First-principles data

Substitutional Ba on the Sr site in alpha-SrCN2 [Pnma] (1 in 8) was studied in HSE06, where its substitution energy equals 0.2 eV.
Within r2SCAN+SOC, substitutional Ti on the Sc site (12-fold site) in Sc6 Te2 Zn1 [P-62m] (1 in 18) (remark: doubtful: it includes the strain energy of another functional's geometry) is found to have a substitution energy of 0.4 eV.